DFT results

Formula; Symmetry; Case; Method; Result; expt.
BaCeNaO6Sb; F-43m; -; PBEsol; "lattice parameter a 8.390 angstrom; ρ 5.827 g cm⁻³; mean NN distance 2.210 angstrom; shortest Ce–neighbor distance in the first coordination shell 2.201 angstrom; longest Ce–neighbour distance in the first coordination sphere 2.201 angstrom"; -
Co4GeNi4Si3; Pm; under uniaxial strain of -2% in the [010] direction; PBE; "lattice parameter a 5.055 angstrom; lattice parameter b 3.657 angstrom; lattice parameter c 7.157 angstrom; ρ 7.875 g cm⁻³; mean NN distance 2.307 angstrom; shortest Si–neighbor distance in the first coordination shell 2.257 angstrom"; -
MoN2Nb; P-3m1; +2% biaxial strain parallel to (0001); r2SCAN; "lattice parameter a 2.946 angstrom; lattice parameter c 5.701 angstrom; ρ 8.406 g cm⁻³; mean NN distance 2.212 angstrom; shortest N–neighbor distance in the first coordination shell 2.205 angstrom; longest N–neighbour distance in the first coordination sphere 2.233 angstrom"; -
ordered AlAs0.2Sb0.8; R3m; -2% biaxial strain parallel to (0001); PBEsol; "lattice parameter a 4.209 angstrom; lattice parameter c 53.22 angstrom; ρ 4.251 g cm⁻³; mean NN distance 2.580 angstrom; shortest Al–neighbor distance in the first coordination shell 2.467 angstrom; longest Al–neighbour distance in the first coordination sphere 2.665 angstrom"; -
MgZn7O8; Pm; +1.6% biaxial strain in the (010) plane; PBE; "lattice parameter a 7.890 angstrom; lattice parameter b 3.240 angstrom; lattice parameter c 7.890 angstrom; ρ 5.035 g cm⁻³; mean NN distance 2.009 angstrom; shortest O–neighbor distance in the first coordination shell 1.987 angstrom"; -
O3PbSi; Pm-3m; -; PBE; "lattice parameter a 3.747 angstrom; ρ 8.941 g cm⁻³; mean NN distance 2.029 angstrom"; O3PbSi (phase not stated): density 6.49 g/cm³ (298 K)
ZrNb3N4; R-3m; at 2 GPa; PBE; "lattice parameter a 3.154 angstrom; lattice parameter c 30.70 angstrom; ρ 8.022 g cm⁻³; mean NN distance 2.216 angstrom; shortest Nb–neighbor distance in the first coordination shell 2.201 angstrom; longest Nb–neighbour distance in the first coordination sphere 2.222 angstrom"; -
O8P2Te; Pnnm; +3% biaxial strain parallel to (001); PBE; "lattice parameter a 7.251 angstrom; lattice parameter b 7.989 angstrom; lattice parameter c 5.146 angstrom; ρ 3.537 g cm⁻³; mean NN distance 1.587 angstrom; shortest O–neighbor distance in the first coordination shell 1.458 angstrom"; -
InGa3Te4; P3m1; -; PBE+D3(BJ); "lattice parameter a 4.129 angstrom; lattice parameter c 16.91 angstrom; ρ 5.548 g cm⁻³; mean NN distance 2.628 angstrom; shortest In–neighbor distance in the first coordination shell 2.615 angstrom; longest In–neighbour distance in the first coordination sphere 2.819 angstrom"; -
LiNa2S3; Amm2; -; PBE; "lattice parameter a 5.245 angstrom; lattice parameter b 12.94 angstrom; lattice parameter c 7.468 angstrom; ρ 1.954 g cm⁻³; mean NN distance 2.472 angstrom; shortest S–neighbor distance in the first coordination shell 2.115 angstrom"; -
ordered MoSe0.5Te1.5; P3m1; -; rev-vdW-DF2; "lattice parameter a 3.476 angstrom; lattice parameter c 13.80 angstrom; ρ 7.515 g cm⁻³; mean NN distance 2.672 angstrom"; -
Pb3Si3Sn2; Pm; -2.4% biaxial strain parallel to (001); PBE; "lattice parameter a 7.447 angstrom; lattice parameter b 3.880 angstrom; lattice parameter c 8.600 angstrom; ρ 6.303 g cm⁻³; mean NN distance 2.582 angstrom; shortest Si–neighbor distance in the first coordination shell 2.339 angstrom"; -